Crystal & Symmetry & System & Method & Remark & Result \\
\hline
amorphous Al2O3 with 7.2 OH per nm² & - & Cl atom (in C2H6ClSi; bonded to Si) of reacted SiMe2Cl2 (split into C2H6ClSi (on O) and Cl (with no bond to the surface)), coverage 0.90 per nm² & r²SCAN on r²SCAN+rVV10 geometries & one small patch, and a learned potential made the glass; the surface is metastable, as it has a lower form; other products may be lower & Bader atomic charge q(Cl) in the electronic ground state -0.77 e; Bader charge on Cl in the core-hole state, including the charge of the hole 0.04 e; adsorbate Bader electron gain in the core-hole state (overstates charge transfer) 0.09 \\
surface of dried amorphous SiO$_2$, with exposed Si atoms under strain and 1.4 free OH per square nanometre & - & C atom (bonded to 3 H and O; one of 3 alike) of intact adsorbed Si(nPr)(OMe)3, coverage 0.69 × 10¹⁴ cm⁻² & PBEsol ΔSCF on r²SCAN+rVV10 geometries & not checked against measurements; one small patch, and a learned potential made the glass; the surface is metastable, as it has a lower form & core-level C 1s binding-energy shift (relative to C bonded to 3 H and O in gaseous Si(nPr)(OMe)3) 0.51 eV \\
the reaction CH2* → CH* + H* on Al-terminated γ-TiAl(110) & - & - & optB88-vdW//rev-vdW-DF2 & not checked against measurements & ΔE$_{rxn}$ (species adsorbed separately) -0.39 eV \\
a-In-Zn-O (cation ratio In:Zn = 1:2) & - & O atom (neighbours Zn at 2.00 Å (which has 4 O), Zn at 2.10 Å (4 O), In at 2.13 Å (5 O), In at 2.24 Å (6 O); 2.61 Å from the defect) at interstitial H (charge 0; as H on metal; nearest metals Zn at 1.7 Å, Zn at 1.8 Å, Zn at 2.5 Å, Zn at 3.1 Å and In at 3.3 Å) & LAK on r²SCAN geometries & a learned potential made the glass; the structure isn't a minimum in HSE06; this form is never the stable one in HSE06 & s-orbital spin population in the atom's PAW sphere 0.002 electrons; p-orbital spin population in the atom's PAW sphere 0.066 electrons \\
InP & - & H$_{i}$-H$_{i}$, lowest-energy structure taken separately for each charge & HSE06 & the pair may not be bound & transition level ε(0/2+) measured from the VBM 0.19 eV; pressure derivative of the (+2/0) level position above the valence-band maximum -75 meV/GPa; pressure coefficient of E$_C$ − ε(+2/0) 163 meV/GPa \\
Ta substituting for Al at the Σ5 (310)[001] symmetric tilt grain boundary in NiAl with the CsCl structure & - & one segregated atom for every 0.78 nm² of boundary & PBEsol & not checked against measurements & Δ(2γ_int) per solute atom in the Rice-Wang model, solute at its most stable site on either fracture surface (negative = embrittling) 0.19 eV \\
4H-SiC & - & H$_{i}$-C$_{i}$, 4H polytype, charge +1, on the C site with 4 Si at 1.88 to 1.90 Å, atom: Si with 4 C at 1.83 to 1.87 Å, 1.9 Å from the defect & HSE06 ΔSCF on r²SCAN geometries & such values missed their lab check; the frozen core may make Si's shifts 10 to 20% too large & Si 2p core-level shift relative to the same site in the perfect crystal 0.64 eV; Si 2p binding energy minus its site-averaged value in the defect-free lattice 0.62 eV \\
second transition state in the aqueous cleavage of the Si-Si bond of SiH2(OH)-Si(SiH3)(GeH3)2 (a cluster model of SiGe) by F⁻ & - & 3 further explicit waters, etchant at 1 mol/L, associative path; at this point: Si-Si breaks & B3LYP-D4/C-PCM & - & Si-Si bond distance (bond to the leaving group) 2.705 Å; imaginary frequency (absolute value) 91 1/cm \\
bilayer BN (0° twist, sliding from Ab Bc to Ab Ca) & - & P$_⊥$ = 2 GPa, sites bottom → top, anions uppercase & LDA & not checked against measurements & energy per unit length of a shear soliton (FK model) 0.951 eV/nm; Frenkel-Kontorova tensile soliton energy 1.539 eV/nm; domain wall (DW) width (tensile type, Frenkel-Kontorova estimate) 8.26 nm \\
a-Ga-Zn-O (cation ratio Ga:Zn = 1:1) & - & O atom (bonded to 2 Ga and 2 Zn at 1.87 to 2.26 Å), quenched sample no. 2, free of defects & r2SCAN & such values missed their lab check; a learned potential made the glass & electric quadrupole coupling constant C_Q of the O-17 nucleus -4.02 MHz; EFG asymmetry parameter η 0.70 \\
Co & P63/mmc & free-standing 0.2 nm thick (0001) film, 1 atomic layer & RPBE on rescaled PBEsol geometries & this method missed its lab check on elements' work functions & workfunction ϕ 4.79 eV \\
bare Ru(0001) surface & - & reaction Ru(PhEt)(Et-chd) → Ru(PhEt)* + Et-chd* (Ru(PhEt)(Et-chd) = (1-ethyl-1,4-cyclohexadiene)(ethylbenzene)ruthenium) at a full inhibitor layer of trimethoxy(propyl)silane (bound by Si(nPr)(OMe)3 → SiC6H15O3* + ½ H2; 1.9 per nm²), less one molecule per cell,, 1.57 nm² of surface per supercell & optB88-vdW//r²SCAN+rVV10 & not checked against measurements & reaction energy before product desorption, relative to the separated reactants -2.78 eV \\
amorphous Si$_{44}$O$_{66}$ (SiOₓ, x = 1.5) & - & one H2 molecule, at the bottleneck of one simulation cell, within a ring of 8 Si and 7 O, centered 1.86 Å from the nearest atom of the unperturbed glass, shortest contact H···O 2.23 Å & PBE0-D3(BJ) on r²SCAN+rVV10 geometries & not checked against measurements; the glass is a bond-switching model & energy barrier for permeation from the gas phase to the highest saddle point on the most favourable path through the glass 0.64 eV; migration barrier from the lowest-energy site to the highest saddle point on the most favorable path through the glass 0.81 eV \\
O-O dimer formed by self-trapped holes (peroxide, defect charge +2) in an amorphous oxide with cation ratio In:Ga:Zn = 1:4:1 & - & on atoms within a few Å of an O site at the VBM, initially bonded to Ga (1.82 Å), Zn (2.00 Å) and In (2.12 Å) & HSE06 & a learned potential made the glass; not checked against measurements, and a related check on crystals missed; a single hole may be bound too weakly; one site in one model & effective Hubbard correlation energy U of the defect -0.16 eV \\
gas-phase reaction SnCl3(NHiPr) → SnCl3(NH2) + propene & - & - & PBE0-D3(BJ) & not checked against measurements & one-step activation enthalpy at 298 K 262.2 kJ/mol; single-step entropy of activation, ΔS‡, at 298 K and 1 bar 8 J/(mol K) \\
regular silicon-silicon bond near the interface of SiO$_2$ on Si$_{0.5}$Ge$_{0.5}$(001) biaxially strained to match silicon & - & 1.6 Å into the Si0.5Ge0.5 from interface 1, at a site bonded to 1 Ge + 1 O + 2 Si & TASK & one site in one model; one charge is only metastable; the same calculation in HSE06 missed its lab check & trap energy E$_T$ − E$_V$ for the +1/0 transition, with respect to the Si$_{0.5}$Ge$_{0.5}$ valence band -1.94 eV \\
aqueous conversion of [WO2(C2H4NO2)(C2H5NO2)(OH)] (distorted octahedral, singlet, ligand bound by 1 amine N and 2 carboxyl O, protonated at amine N) to [WO2(C2H4NO2)(C2H5NO2)(OH)(H2O)] (octahedral, singlet, ligand bound by 2 carboxyl O, protonated at amine N) & - & balanced by liquid water; ligand, in any protonation state: glycinate & r²SCAN-D4/SMD//B3LYP-D4 with no outer waters & not checked against measurements & standard-state Gibbs free energy change (25 °C) 23.9 kJ/mol \\
MnP-type PdSi(010) with 8.0 O atoms/nm², randomly deposited and annealed & - & 2-sample average, 137 Å² lateral cell & r2SCAN & not checked against measurements & fraction of reflected electrons with conserved in-plane wavevector 0.38; probability of electron reflection into another band 0.62 \\
product complex of the gas-phase silylation Ir(EtCp)(cod) + SiH4 → Ir(SiH3)(cod) + EtCpH & - & singlet; EtCpH: 1-ethylcyclopentadiene, cod: 1,5-cyclooctadiene & ωB97X-D3(BJ) & - & separation of the hydrogen and carbon atoms between which the reaction forms a bond 1.10 Å; Mayer bond order of the H–C bond formed in the reaction 0.95 \\
bixbyite In2O3 & Ia-3 & interstitial N, charge +2, C1 symmetry, local vibrational mode: the 2nd highest of 3, an asymmetric O-N-O stretch & r2SCAN & - & fraction of the mode's kinetic energy localized on the defect's N atom 0.61; normalized kinetic energy distribution (KED) weight in the mode for a neighboring O atom 1.36 Å away from the defect's N 0.22; normalized kinetic energy distribution (KED) weight in the mode for a neighboring O atom 1.34 Å away from the defect's N 0.15; vibration angle of the defect's N atom from a ⟨110⟩ direction 12 deg \\
aqueous conversion of [Ce(NH2OH)(H2O)7]³⁺ (dodecahedral, doublet, ligand bound by 1 O on N, protonated at amine N) to [Ce(NH2OH)(H2O)6]³⁺ (capped trigonal prismatic, doublet, ligand bound by 1 O on N, protonated at amine N) & - & balanced by liquid water; ligand, in any protonation state: hydroxylamine & r²SCAN-D4/SMD//B3LYP-D4 with no outer waters & not checked against measurements; Ce's f orbital was held fixed, which can move it by several kJ/mol & standard-state Gibbs free energy change (25 °C) 5.4 kJ/mol \\
the aqueous cleavage of the Si-C bond of Si(OH)3-CH2SiH3 (a cluster model of SiC or SiCO) by acid hydrolysis with H3O⁺ & - & 2 further explicit waters, etchant at 1 mol/L, dissociative path & ωB97M-V/SMD//B3LYP-D4 & this method missed its lab check; no saddle was found, so a constrained structure stands in for it; probably too high, as the hydronium must stay beside the bond & Gibbs energy of the second transition state relative to the separated reactants (Si-C breaks, 25 °C) 135.9 kJ/mol \\
a-InGaZnO$_4$ cooled at a rate of 270 × 10¹² K/s & - & O atom (bonded to 1 In and 2 Ga; 3.19 Å from the defect) at an O vacancy (charge 0; the missing O was bonded to 2 In and 1 Ga; nearest metals Ga at 1.6 Å, In at 1.7 Å, In at 2.5 Å, In at 3.5 Å and In at 3.5 Å) & HSE06 on r²SCAN geometries & such values missed their lab check; a learned potential made the glass & electric quadrupole coupling constant C_Q of the O-17 nucleus 6.36 MHz \\
a shorted capacitor of wurtzite AlN (0001) between SrO-ended SrIrO3(001) electrodes & - & 8 cation planes thick, cubic perovskite SrIrO3 strained to fit the film, abrupt single-domain model, planes counted from the interface that the polarization points away from & r²SCAN+rVV10 & not checked against measurements; an electrode reconstructed & average cation Bader charge in cation layer 7 2.39 e; average cation Bader charge in cation layer 8 2.39 e \\
capacitor at V = 0 (film: wurtzite Al$_{0.67}$Sc$_{0.33}$N (0001), both electrodes: TiN (111) with Ti termination) & - & 8 cation planes thick, ordered alloy with zigzag chains of the rarer cation, at -1% biaxial strain, rock-salt TiN strained to fit the film, abrupt single-domain model & LDA on r²SCAN+rVV10 geometries & not checked against measurements; the electrode is strained by up to 6.5% & E$_⊥$ in the film (normal to the film plane, negative if opposing P) 5.6 MV/cm \\
gas-phase dissociation CuCp(py)⁻ → CuCp⁻ + pyridine & - & py: pyridine & ωB97M-V//ωB97X-D3(BJ) & not checked against measurements; a structure keeps a stray imaginary mode & E$_{diss}$ at 0 K 1.31 eV \\
a (001) superlattice of rutile TiO2 and ZrO2 & - & 1 and 1 cation planes in turn, stress-free, space group Cmc21, the ideal rutile cell's axes a ≤ b & LDA & the same calculation in PBEsol on the r2SCAN+rVV10 structure missed its lab check & a-axis high-frequency permittivity ε$_∞$ 5.82; ε$_∞$ along b 5.82; optical dielectric constant along the c axis 6.21 \\
V_Si near the Si$_3$N$_4$/Si(001) interface & - & d = 9.3 Å into Si from interface 2, 4 bonded Si neighbours & HSE06 & one site in one model; a nearby site is lower; a lower state of another sort isn't counted; this method missed its lab check & (+1/0) charge transition level above the VBM of amorphous Si$_3$N$_4$ 1.50 eV; (+1/0) charge transition level below the CBM of amorphous Si$_3$N$_4$ 2.95 eV \\
AlN:Sc (layered hexagonal, planarity enforced, 41.7% of all cation sites, alternate (0001) planes doped) & - & supercell of Al$_{28}$Sc$_{20}$N$_{48}$, σ$_{ij}$ = 0 for all components & LDA & - & lattice constant a 3.453 Å; c-axis length 4.258 Å \\
atomic B adlayer on Rh(211) & - & slab area 1.07 × 10⁻¹⁴ cm² per cell & rev-vdW-DF2 & the surface itself rearranges & Φ(θ = 23.4 nm⁻²) 5.64 eV; layer-averaged Bader charge of the adsorbates at a surface density of 23.4 nm⁻² 0.09 e \\
β-Si$_3$N$_4$ & P6$_3$/m & Mg$_{Si}$, charge 0, spin 1, about Cs symmetry, nucleus: Si with 4 N at 1.72 to 1.73 Å, 4.12 Å from the atom with the most spin, mean of 3 alike & HSE06 & - & net unpaired spin inside the atomic Voronoi polyhedron 0.000 electrons; s-orbital spin population in the atom's PAW sphere -0.003 electrons; p-orbital spin population in the atom's PAW sphere -0.008 electrons; d contribution to the site's PAW-sphere spin magnetisation 0.006 electrons \\
beta-Ga$_2$O$_3$ & C2/m & H$_{O}$, 1×10²⁰ cm⁻³ defects in charge state +1 on the threefold O site adjoining two tetrahedrally coordinated Ga, excluding scattering by free carriers & PBEsol (partly with r²SCAN force constants) + T-matrix and Boltzmann transport & the same calculation in r2SCAN missed its lab check on dopants that give free carriers & ⟨τ$_{ph}$-def⁻¹⟩ at 1.5 THz (mass difference only) 0.018 ns⁻¹; ⟨τ$_{ph}$-def⁻¹⟩ at 2 THz (mass difference only) 0.065 ns⁻¹; ⟨τ$_{ph}$-def⁻¹⟩ at 3 THz (mass difference only) 0.35 ns⁻¹; ⟨τ$_{ph}$-def⁻¹⟩ at 4 THz (mass difference only) 1.0 ns⁻¹; ⟨τ$_{ph}$-def⁻¹⟩ at 6 THz (mass difference only) 17 ns⁻¹ \\